Relaxed structures from a DFT study of Pt(MeCp)Me3 adsorbed on Si0.5Ge0.5(100)-(2×1), with one Cl on each dimer atom

They can include metastable forms and reference structures, such as a clean host or a free molecule. Learned potentials proposed many of the starting structures, and made any amorphous part.

A slab (C9Cl8Ge28H32PtSi28), relaxed in r2SCAN+rVV10 with the first 32 atoms held:
106
Lattice="11.0667 0 0 0 11.0667 0 0 0 32" pbc="T T F"
H 3.596 0.844 5.008
H 9.13 0.837 5.006
H 4.705 1.918 5.013
H 10.255 1.961 5.027
H 0.814 3.579 5.035
H 6.37 3.603 5.013
H 1.926 4.693 5.019
H 7.489 4.716 5.039
H 9.122 6.337 5.039
H 3.593 6.367 5
H 4.722 7.495 5.027
H 10.248 7.492 5.04
H 0.82 9.111 5.042
H 6.348 9.117 5.04
H 1.931 10.231 5.012
H 7.464 10.232 5.009
Ge 2.767 0 5.954
Ge 8.3 0 5.954
Si 0 2.767 5.954
Ge 5.533 2.767 5.954
Ge 2.767 5.533 5.954
Si 8.3 5.533 5.954
Si 0 8.3 5.954
Si 5.533 8.3 5.954
Si 1.383 1.383 7.337
Ge 6.917 1.383 7.337
Si 4.15 4.15 7.337
Ge 9.683 4.15 7.337
Si 1.383 6.917 7.337
Si 6.917 6.917 7.337
Ge 4.15 9.683 7.337
Ge 9.683 9.683 7.337
Si 2.725 2.804 8.669
Si 0.048 5.513 8.697
Ge 5.536 5.533 8.717
Ge 2.753 8.28 8.733
Si 8.258 8.302 8.682
Si 5.544 11.049 8.71
Ge 0.001 0.044 8.757
Ge 8.331 2.743 8.778
Ge 4.114 1.383 9.992
Ge 9.66 6.896 9.984
Si 1.366 4.126 10.122
Si 6.935 4.16 10.059
Si 1.404 9.703 10.057
Si 9.714 1.403 10.215
Ge 4.16 6.923 10.208
Ge 6.903 9.667 10.155
Ge 5.537 2.775 11.374
Si 8.28 5.536 11.367
Ge 11.058 8.321 11.358
Si 2.769 11.055 11.381
Ge 8.334 0 11.61
Si 0.034 2.767 11.567
Ge 2.728 5.491 11.592
Si 5.532 8.309 11.626
Si 1.433 1.297 12.828
Si 6.964 6.842 12.829
Ge 6.833 1.417 12.934
Ge 4.218 4.101 12.94
Ge 9.651 4.23 12.863
Ge 1.293 6.966 12.918
Si 9.776 9.633 12.877
Si 4.104 9.768 12.855
Si 5.016 0.445 14.139
Ge 3.269 2.182 14.117
Ge 7.762 3.329 14.139
Si 6.041 5.1 14.125
Si 10.539 6.046 14.142
Ge 8.803 7.788 14.054
Ge 2.244 8.88 14.097
Si 0.478 10.605 14.076
Cl 11.034 0.04 15.996
Cl 5.572 5.648 16.042
Cl 8.199 8.375 16.045
Cl 2.704 2.686 16.143
Cl 10.991 5.569 16.081
Cl 5.5 11.004 16.059
Cl 8.275 2.849 16.182
Cl 2.716 8.406 16.156
H 8.412 10.908 17.476
H 10.616 8.299 17.668
H 8.644 6.412 18.121
C 8.528 0.199 18.5
H 9.392 0.866 18.556
H 6.915 8.352 18.567
C 10.516 8.386 18.738
H 7.636 0.76 18.781
H 6.317 9.976 18.972
C 8.992 6.315 19.149
H 9.614 5.417 19.203
H 0.72 10.171 19.224
C 6.901 9.129 19.335
C 9.771 7.512 19.577
C 0.079 9.373 19.566
H 8.127 6.155 19.793
Pt 8.843 9.666 19.762
H 6.429 8.736 20.237
H 6.996 0.122 20.921
C 9.92 7.97 20.922
C 10.783 9.112 20.907
C 8.006 10.886 21.195
H 8.625 0.71 21.317
H 9.491 7.504 21.796
H 0.018 9.687 21.769
H 7.97 10.334 22.136
